With r²SCAN, we obtain for a Mg_V center in ZnV2O4 in I4_1/amd (site fraction 1/8) a density of states within about 0.4 eV of the Fermi energy of 0.395 states/eV per atom, a DOS spin polarization near EF of 1.24 %, a net spin magnetization integrated over the cell of 1.547 μB and a largest atomic spin magnetic moment of 1.671 μB.

With HSE, we obtain for Nb substituting for Al in Pt3Al in I4/mcm (12.5% Nb) a density of states within about 0.4 eV of the Fermi energy of 0.408 states/eV per atom.

With r2SCAN+rVV10, we obtain for a neutral V_Co center in RuRh3Co2Al6 in P4/mmm (cell size N_atoms = 48) a density of states within about 0.4 eV of the Fermi energy of 0.309 states/eV per atom, a DOS spin polarization near EF of 11.08 %, a net spin magnetization integrated over the cell of 2.624 μB and a largest atomic spin magnetic moment of 0.794 μB.

Calculations on a neutral V_Zn center (next to 4 Sc and 4 Zn) in ScAgZn2 in F-43m (cell size N_atoms = 32) with r2SCAN+SOC yield a density of states within about 0.4 eV of the Fermi energy of 0.439 states/eV per atom.

Calculations on S substituting for P in LaTiPO in P4/nmm (1 in 8) with GGA-PBEsol yield a density of states within about 0.4 eV of the Fermi energy of 0.519 states/eV per atom.

Calculations on a neutral S_Sn center (next to 5 As and 1 S) in Sn4As3S in Cmmm (cell size N_atoms = 32) with r²SCAN yield a density of states within about 0.4 eV of the Fermi energy of 0.370 states/eV per atom.

With r²SCAN, we obtain for Zr5Mo in P4/mmm a density of states within about 0.4 eV of the Fermi energy of 1.421 states/eV per atom.

With LDA, we obtain for a neutral V_Ag center (site 4 of 4) in Ag7Cu2 in C2/m (cell size N_atoms = 27) a density of states within about 0.4 eV of the Fermi energy of 0.270 states/eV per atom.

With MS-B86bl, we obtain for a Co_Cu center in Pd7Cu in Fm-3m (site fraction 1/4) (remark: doubtful) a density of states within about 0.4 eV of the Fermi energy of 1.176 states/eV per atom and a net spin magnetization integrated over the cell of 11.96 μB.

Calculations on a neutral V_Ti center (15-fold site) in Ti4N in Cmmm (cell size N_atoms = 30) with TM yield a density of states within about 0.4 eV of the Fermi energy of 1.008 states/eV per atom.

Calculations on CaCuBN in P4/nmm with GGA-PBEsol yield a density of states within about 0.4 eV of the Fermi energy of 0.259 states/eV per atom.

Calculations on vanadium replacing iridium in rutile-type IrO2 (site fraction 1/8) with GGA-PBEsol yield a density of states within about 0.4 eV of the Fermi energy of 0.454 states/eV per atom, a DOS spin polarization near EF of 10.67 % and a largest atomic spin magnetic moment of 0.679 μB.

With r2SCAN+rVV10, we obtain for a neutral O_i center in ZrPd14Au in P4/mmm (cell size N_atoms = 32) a density of states within about 0.4 eV of the Fermi energy of 1.065 states/eV per atom.

Calculations on a Pb_Pt center in Ca2PtNiN in P4/mmm (site fraction 1/6) with r2SCAN+SOC yield a density of states within about 0.4 eV of the Fermi energy of 0.446 states/eV per atom.

Calculations on a neutral Tl_Te center (8-fold site) in Tl5Te3 in I4/mcm (cell size N_atoms = 32) with LDA yield a density of states within about 0.4 eV of the Fermi energy of 0.231 states/eV per atom.

With HSE12, we obtain for a neutral Ti_i center in Ti7Co3 in P6_3mc (cell size N_atoms = 40) a density of states within about 0.4 eV of the Fermi energy of 0.606 states/eV per atom.

Calculations on Mg2La3Pt2AuIn in Amm2 with WC yield a density of states within about 0.4 eV of the Fermi energy of 0.696 states/eV per atom.

Calculations on a F_O center (next to 1 Cr, 2 Ni and 1 Zn) in ZnCrNiO4 in Imma (site fraction 1/16) with GGA-PBEsol yield a density of states within about 0.4 eV of the Fermi energy of 0.411 states/eV per atom, a DOS spin polarization near EF of 91.55 %, a net spin magnetization integrated over the cell of 17 μB and a largest atomic spin magnetic moment of 2.279 μB.

With r²SCAN, we obtain for a neutral V_Cu center (9-fold site) in La3Cu3Al in P2_1/m (cell size N_atoms = 28) a density of states within about 0.4 eV of the Fermi energy of 0.865 states/eV per atom.

Calculations on Ir2InO6 in P-31m with HSE yield a density of states within about 0.4 eV of the Fermi energy of 0.238 states/eV per atom, a DOS spin polarization near EF of -99.52 % and a largest atomic spin magnetic moment of 0.766 μB.

With HSE, we obtain for a neutral Ag_Mo center (site 3 of 3) in Mo5Ag in C2/m (cell size N_atoms = 36) a density of states within about 0.4 eV of the Fermi energy of 0.468 states/eV per atom.

With MGGAC, we obtain for a Hf_Ca center (16-fold site) in Ca2Pt5P2 in P4/mmm (site fraction 1/8) a density of states within about 0.4 eV of the Fermi energy of 0.261 states/eV per atom.

With GGA-PBEsol, we obtain for InSn in Pmmn a density of states within about 0.4 eV of the Fermi energy of 0.476 states/eV per atom.

With r²SCAN, we obtain for HfPdAgIn in F-43m a density of states within about 0.4 eV of the Fermi energy of 0.372 states/eV per atom.